Computed values

* NaNbSiSb (P4/nmm, No. 129): r2SCAN+rVV10 magnetic moment 0.0 μB/atom
* Yb6Mg2Sb2Te5 (R-3m, No. 166): r2SCAN+rVV10 bulk modulus 45 GPa